Calculated properties

[r2SCAN+rVV10] one In atom on free-standing pristine monolayer 1T-SnS2, where it lands (remark: this method missed its lab check): distance from the sheet's mid-plane = 3.51 Å
[r2SCAN+rVV10] Sb (single atom) / free-standing 1L h-BN with tetravacancy (1 N + 3 adjacent atoms missing), as adsorbed (remark: this method missed its lab check): distance from the sheet's mid-plane = 0.63 Å
[r2SCAN+rVV10] one Sb atom on a free-standing 1H-MoSe₂ monolayer with an Se tetravacancy, two adjacent sites vacant in both the top and bottom faces, as adsorbed (remark: this method missed its lab check): distance from the sheet's mid-plane = 1.89 Å
[r2SCAN+rVV10] Ni single atom on divacancy-defective freestanding h-BN monolayer, as adsorbed (remark: this method missed its lab check): distance from the sheet's mid-plane = 0.51 Å
[r2SCAN+rVV10] one Ru atom on free-standing monolayer 1H-WS2 with two S vacancies, one in each face and as close as they can be, at the transition state for passing through (remark: the saddle is unconfirmed): distance from the sheet's mid-plane = 0.00 Å, Bader charge of Ru = -0.46 e, Hirshfeld moment of Ru = 1.03 μB, net spin moment = 2 μB, shortest Ru-W distance = 2.24 Å, deformation energy of the sheet = 5.00 eV
[r2SCAN+rVV10] single Cs atom on freestanding 1H-phase MoSe₂ monolayer with two Se vacancies on opposite faces at nearest sites, at the highest point of the minimum-energy path through the sheet: distance from the sheet's mid-plane = 0.70 Å, Bader charge of Cs = 0.67 e, Hirshfeld moment of Cs = 0.16 μB, net spin moment = 3 μB, shortest Cs-Mo distance = 2.83 Å, shortest Cs-Se distance = 3.40 Å
[r2SCAN+rVV10] one iridium atom on an unsupported, defect-free monolayer of GaS, as adsorbed (remark: this method missed its lab check): distance from the sheet's mid-plane = 2.86 Å
[r2SCAN+rVV10] one He atom on free-standing monolayer h-BN with a triangular nine-atom hole (six B and three N) whose 9 rim atoms each carry one H, TS geometry for crossing the membrane: distance from the sheet's mid-plane = 0.00 Å, lateral distance from the defect's centre = 0.41 Å, Bader charge of He = -0.01 e, shortest distance from the guest He to the sheet's H = 2.33 Å, shortest distance from the guest He to the sheet's N = 3.06 Å, widening of the opening (mean in-plane move of the nearest atoms away from the guest) = 0.02 Å
[r2SCAN+rVV10] one In atom on free-standing monolayer h-BN with a divacancy, at the transition state for passing through: distance from the sheet's mid-plane = 0.00 Å, Bader charge of In = 1.06 e, Hirshfeld moment of In = 0.21 μB, net spin moment = 1 μB, shortest In-N distance = 2.01 Å, shortest In-B distance = 2.20 Å
[r2SCAN+rVV10] one Ti atom on freestanding single-layer graphene hosting a DV(555-777) defect, at the highest point of the minimum-energy path through the sheet: distance from the sheet's mid-plane = 0.04 Å, Bader charge of Ti = 1.67 e, Hirshfeld moment of Ti = 0.00 μB, net spin moment = 0 μB, shortest Ti-C distance = 1.86 Å, deformation energy of the sheet = 6.73 eV
[r2SCAN+rVV10] one Bi atom on free-standing graphene with a single C vacancy, at the transition state for passing through: distance from the sheet's mid-plane = 0.30 Å, Bader charge of Bi = 1.22 e, shortest Bi-C distance = 1.96 Å, deformation energy of the sheet = 4.80 eV
[r2SCAN+rVV10] one Bi atom on unsupported monolayer h-BN with a hole formed by removing one N and its three neighbours, its 6 rim atoms each bonded to one H, at the highest point of the minimum-energy path through the sheet: distance from the sheet's mid-plane = 0.17 Å, Bader charge of Bi = 0.04 e, Hirshfeld moment of Bi = 0.63 μB, net spin moment = 1 μB, shortest Bi-H distance = 2.42 Å, shortest Bi-N distance = 2.71 Å
[r2SCAN+rVV10] single iridium adatom on suspended monolayer TiS₂ (1T polytype) without defects, as adsorbed (remark: this method missed its lab check): distance from the sheet's mid-plane = 1.89 Å
[r2SCAN+rVV10] Cu on free-standing 1L h-BN with a V_B under +2% biaxial strain (tensile), as adsorbed (remark: this method missed its lab check): distance from the sheet's mid-plane = 0.80 Å
[r2SCAN+rVV10] isolated Ga atom on unsupported graphene with a carbon divacancy, at its most stable site: distance from the sheet's mid-plane = 0.02 Å, Bader charge of Ga = 1.29 e, Hirshfeld moment of Ga = 0.00 μB, net spin moment = 0 μB, shortest Ga-C distance = 1.94 Å
[r2SCAN+rVV10] one Sr atom on a free-standing octahedral (1T) SnS₂ monolayer missing one S atom from the upper face and a nearest S atom from the lower face, as adsorbed (remark: this method missed its lab check): distance from the sheet's mid-plane = 3.39 Å
[r2SCAN+rVV10] one Ti atom on a free-standing 1H-MoS₂ monolayer with an S tetravacancy, two adjacent sites vacant in both the top and bottom faces, at the highest point of the minimum-energy path through the sheet: distance from the sheet's mid-plane = 0.56 Å, Bader charge of Ti = 1.29 e, Hirshfeld moment of Ti = 0.00 μB, net spin moment = 0 μB, shortest Ti-S distance = 2.38 Å, shortest Ti-Mo distance = 2.46 Å
[r2SCAN+rVV10] one Ne atom on free-standing pristine monolayer 1H-WSe2, at the transition state for passing through: distance from the sheet's mid-plane = 0.80 Å, Bader charge of Ne = -0.15 e, shortest distance from the guest Ne to the sheet's W = 2.29 Å, widening of the opening (mean in-plane move of the nearest atoms away from the guest) = 0.24 Å, largest displacement of an atom of the sheet = 0.35 Å, deformation energy of the sheet = 2.40 eV
[r2SCAN+rVV10] one Pt atom on free-standing graphene with a divacancy whose 4 rim atoms each carry one H, at its deepest site (remark: a lower state that displaces an atom of the sheet isn't counted): distance from the sheet's mid-plane = 0.32 Å, Bader charge of Pt = 0.37 e, Hirshfeld moment of Pt = 0.00 μB, net spin moment = 0 μB, shortest Pt-H distance = 1.80 Å, shortest Pt-C distance = 2.04 Å
[r2SCAN+rVV10] one Li atom on a free-standing octahedral (1T) PtS₂ monolayer missing one S atom from the upper face and a nearest S atom from the lower face, at the highest point of the minimum-energy path through the sheet: distance from the sheet's mid-plane = 0.63 Å, Bader charge of Li = 0.85 e, Hirshfeld moment of Li = 0.00 μB, net spin moment = 1 μB, shortest Li-S distance = 2.17 Å, shortest Li-Pt distance = 2.44 Å
[r2SCAN+rVV10] one Ni atom on a free-standing octahedral (1T) PtSe₂ monolayer missing one Se atom from the upper face and a nearest Se atom from the lower face, at the highest point of the minimum-energy path through the sheet: distance from the sheet's mid-plane = 1.38 Å, Bader charge of Ni = 0.34 e, Hirshfeld moment of Ni = 0.43 μB, net spin moment = 0 μB, shortest Ni-Pt distance = 2.41 Å, shortest Ni-Se distance = 2.44 Å
[r2SCAN+rVV10] one Au atom adsorbed on 2% biaxially tensile-strained free-standing pristine monolayer h-BN, at the highest point of the minimum-energy path through the sheet: distance from the sheet's mid-plane = 0.02 Å, Bader charge of Au = 0.09 e, Hirshfeld moment of Au = 0.24 μB, net spin moment = 1 μB, shortest Au-N distance = 2.00 Å, shortest Au-B distance = 2.02 Å
[rev-vdW-DF2] one Cs atom on a free-standing 1H-TaS₂ sheet with an isolated Ta vacancy, at the highest point of the minimum-energy path through the sheet: distance from the sheet's mid-plane = 0.00 Å, Bader charge of Cs = 0.63 e, Hirshfeld moment of Cs = 0.00 μB, net spin moment = 0 μB, shortest Cs-S distance = 2.97 Å, shortest Cs-Ta distance = 3.38 Å
[r2SCAN+rVV10] one Pt atom on free-standing monolayer 1H-MoSe2 with two Se vacancies, one in each face and as close as they can be, at the transition state for passing through (remark: the top is a crossing of two electronic states): distance from the sheet's mid-plane = 0.43 Å, Bader charge of Pt = -0.81 e, shortest Pt-Mo distance = 2.35 Å, deformation energy of the sheet = 3.31 eV
[r2SCAN+rVV10] single Mo atom on freestanding 1H-phase MoTe₂ monolayer with two Te vacancies on opposite faces at nearest sites, as adsorbed (remark: this method missed its lab check): distance from the sheet's mid-plane = 1.48 Å
[r2SCAN+rVV10] one Ni atom on a free-standing 1H-MoS₂ sheet with an isolated Mo vacancy, as adsorbed (remark: this method missed its lab check): distance from the sheet's mid-plane = 0.22 Å
[r2SCAN+rVV10] one Sr atom on a free-standing 1H-WS₂ sheet with an isolated W vacancy, at the highest point of the minimum-energy path through the sheet: distance from the sheet's mid-plane = 1.91 Å, Bader charge of Sr = 1.49 e, Hirshfeld moment of Sr = 0.00 μB, net spin moment = 0 μB, shortest Sr-S distance = 2.59 Å, shortest Sr-W distance = 3.75 Å
[r2SCAN+rVV10] one W atom on a free-standing octahedral (1T) TiS₂ monolayer missing one S atom from the upper face and a nearest S atom from the lower face, at its most stable site (remark: a lower state that displaces an atom of the sheet isn't counted): distance from the sheet's mid-plane = 0.62 Å, Bader charge of W = 1.16 e, Hirshfeld moment of W = 0.23 μB, net spin moment = 4 μB, shortest W-S distance = 2.35 Å, shortest W-Ti distance = 2.60 Å
[rev-vdW-DF2] one Ca atom on a free-standing 1H-TaS₂ sheet with an isolated Ta vacancy, as adsorbed (remark: the same calculation in r2SCAN+rVV10 missed its lab check): distance from the sheet's mid-plane = 3.18 Å
[r2SCAN+rVV10] one Ag atom on a free-standing octahedral (1T) TiS₂ monolayer missing one S atom from the upper face and a nearest S atom from the lower face, as adsorbed (remark: this method missed its lab check): distance from the sheet's mid-plane = 1.65 Å
[r2SCAN+rVV10] one Mo atom on free-standing monolayer 1H-MoS2 with one Mo vacancy, as adsorbed (remark: this method missed its lab check): distance from the sheet's mid-plane = 0.00 Å
[r2SCAN+rVV10] one Fe atom on a free-standing octahedral (1T) TiS₂ monolayer missing one S atom from the upper face and a nearest S atom from the lower face, at its most stable site: distance from the sheet's mid-plane = 1.53 Å, Bader charge of Fe = 0.51 e, Hirshfeld moment of Fe = 2.43 μB, net spin moment = 2.01 μB, shortest Fe-S distance = 2.12 Å, shortest Fe-Ti distance = 2.56 Å